1. Hf1 N2 O1 Si1 in P21, substitutional Ga on the Si site (Ga_Si), 1 in 6: GGA-PBE (remark: doubtful: the moment doesn't fit the electron count, so bands are partly filled on this k-mesh) net spin magnetic moment per cell 0.862 Bohr magnetons, largest local magnetic moment (spin contribution) 0.143 Bohr magnetons
2. nickel dioxide, neutral Ni monovacancy (V_Ni) in a sheet, under -1.5% of biaxial strain in its plane, 36-atom cell: GGA-PBEsol net spin magnetic moment per cell 4 Bohr magnetons, largest local magnetic moment (spin contribution) 0.454 Bohr magnetons
3. TaNbO5 in Pmn21, As substituting for O (next to 2 Nb and 1 Ta), 1 in 20: GGA-PBE (remark: doubtful: the moment doesn't fit the electron count, so bands are partly filled on this k-mesh) net spin magnetic moment per cell 0.623 Bohr magnetons, largest local magnetic moment (spin contribution) 0.160 Bohr magnetons
4. MgSnO2 in Pm, Ga substituting for Mg (site 2 of 3), 1 in 6: r²SCAN+D3(BJ) (remark: doubtful) net spin magnetic moment per cell 0.162 Bohr magnetons, largest local magnetic moment (spin contribution) 0.011 Bohr magnetons
5. Cd1 O2 Zn1 in Pmn21, substitutional Fe on the Zn site (Fe_Zn), 1 in 8: GGA-PBEsol (remark: doubtful: the moment doesn't fit the electron count, so bands are partly filled on this k-mesh) net spin magnetic moment per cell 4.963 Bohr magnetons, largest local magnetic moment (spin contribution) 3.477 Bohr magnetons
6. rhombohedral alite (tricalcium silicate), substitutional As on the O site (As_O) (site 1 of 9), 1 in 15: PBE+D3(BJ) net spin magnetic moment per cell 1 Bohr magnetons, largest local magnetic moment (spin contribution) 0.579 Bohr magnetons
7. Hg1 Mn1 O3 in Pm-3m, neutral Mn monovacancy (V_Mn), 40-atom cell: r²SCAN net spin magnetic moment per cell 19.86 Bohr magnetons, largest local magnetic moment (spin contribution) 2.341 Bohr magnetons
8. HgCdS2 in Cm, neutral Hg vacancy (site 2 of 3), 36-atom cell: GGA-PBE (remark: doubtful) net spin magnetic moment per cell 0.244 Bohr magnetons, largest local magnetic moment (spin contribution) 0.050 Bohr magnetons
9. sulvanite Cu3NbS4 in P-43m, neutral Nb vacancy, 32-atom cell: GGA-PBE net spin magnetic moment per cell 1 Bohr magnetons, largest local magnetic moment (spin contribution) 0.095 Bohr magnetons
10. La1 O6 Y3 in P3m1, substitutional Zr on the Y site (Zr_Y) (site 1 of 3), 1 in 12: HSE06 (remark: doubtful) net spin magnetic moment per cell 1 Bohr magnetons
11. Ge1 Si1 in P-6m2, substitutional Mn on the Si site (Mn_Si), 1 in 18: HSEsol net spin magnetic moment per cell 3 Bohr magnetons, largest local magnetic moment (spin contribution) 3.805 Bohr magnetons
12. Mg1 O2 Zn1 in P-6m2, substitutional N on the O site (N_O) (next to 3 Mg and 2 Zn), 25% N: GGA-PBE (remark: doubtful: the moment doesn't fit the electron count, so bands are partly filled on this k-mesh) net spin magnetic moment per cell 0.885 Bohr magnetons, largest local magnetic moment (spin contribution) 0.556 Bohr magnetons
13. Cd3Hg3S5Se in P3m1, Bi substituting for S (site 1 of 5), 6.67% Bi: GGA-PBEsol (remark: doubtful: the moment doesn't fit the electron count, so bands are partly filled on this k-mesh) net spin magnetic moment per cell 0.559 Bohr magnetons, largest local magnetic moment (spin contribution) 0.119 Bohr magnetons
14. Cd2 Ge1 S8 Si1 Zn2 in C2/m, substitutional Sb on the Ge site (Sb_Ge), 1 in 4: optB88-vdW (remark: doubtful: the moment doesn't fit the electron count, so bands are partly filled on this k-mesh) net spin magnetic moment per cell 0.750 Bohr magnetons, largest local magnetic moment (spin contribution) 0.097 Bohr magnetons
15. Bi1 Sb1 Se3, substitutional As on the Se site (As_Se) (next to 3 Sb) in a sheet, 1 in 21: GGA-PBEsol (remark: doubtful: the moment doesn't fit the electron count, so bands are partly filled on this k-mesh) net spin magnetic moment per cell 0.861 Bohr magnetons, largest local magnetic moment (spin contribution) 0.060 Bohr magnetons
16. In2 S1 Se1 in P-6m2, substitutional Si on the In site (Si_In) (next to 1 In and 3 Se), under +0.8% of biaxial strain in the (0001) plane, 25% Si: PBE+D3(BJ) (remark: doubtful) net spin magnetic moment per cell 0.266 Bohr magnetons, largest local magnetic moment (spin contribution) 0.059 Bohr magnetons